| Crystal | Space group | Method | Remark | Result |
|---|---|---|---|---|
| YbBaAsBr | R3m, No. 160 | r2SCAN+rVV10 | - | quadrupole coupling size (As) 20.6 MHz; highest NQR line (As) 10.3 MHz; field gradient Vzz (Br) -3.42 ×10²¹ V/m²; field gradient's asymmetry (Br) 0.00; quadrupole coupling size (Br) 25.5 MHz; highest NQR line (Br) 12.8 MHz |
| Ag3LiF4 | Pmn2_1, No. 31 | r2SCAN | - | mean Bader charge (Li) 0.91 e; mean Bader charge (Ag) 0.73 e; mean Bader charge (F) -0.77 e |
| MoCo | R-3m | r2SCAN + spin-orbit coupling | - | magnetic anisotropy constant 0.24 MJ/m³; magnetic anisotropy energy 0.040 meV per magnetic atom; magnetic anisotropy field 1.2 T; magnetic hardness parameter 1.08; bound on the energy product 53 kJ/m³; spin magnetisation 0.52 T |
| Gd3ONSe2 | C2/m, No. 12 | r2SCAN | - | formation energy -2.51 eV/atom |
| Al2AuLa2 | C2/m, No. 12 | r2SCAN | - | interband ε2 (3 eV) 9.2; interband ε2 (5 eV) 7.7 |
| Ca13Nb3Si8O36 | P1 | HSE06 | - | calculated least direct gap 2.07 eV |
| Ca2SrBaSe4 | P2/m, No. 10 | r2SCAN+rVV10 | - | electron density of states mass 0.63 m_e; effective density of conduction states at 300 K 1.3e+19 per cm³; distance to the next conduction band 0.06 eV; hole mass 0.79 m_e; hole density of states mass 0.87 m_e; effective density of valence states at 300 K 2e+19 per cm³ |
| Ga4Rh5Ta | P4/mmm, No. 123 | r2SCAN | - | mean Bader charge (Ta) 1.17 e; mean Bader charge (Rh) -0.77 e; mean Bader charge (Ga) 0.66 e |
| Bi3Sn3La2 | Pmmm, No. 47 | r2SCAN+rVV10 | metallic, and in good metals electrons carry most of the heat | bulk over shear modulus 3.44; longitudinal sound speed 3.01 km/s; transverse sound speed 1.38 km/s; mean sound speed 1.55 km/s; Debye temperature 150 K; minimum lattice thermal conductivity 0.34 W/(m K) |
| Rh5BaSb2 | Immm, No. 71 | r2SCAN | - | volume 19.4 Å³/atom |
| C11H17NO6 | P21 | r2SCAN+rVV10 | - | hole mass (at 2° from c) 23 m_e; hole mass (at 2° from the normal to the bc plane) 40 m_e |
| Ga3CuAs2Te2 | P-4m2, No. 115 | r2SCAN+rVV10 | - | energy above hull 16 meV/atom; cohesive energy 3.41 eV/atom; density 5.71 g/cm³; formation energy with spin-orbit coupling -0.360 eV/atom |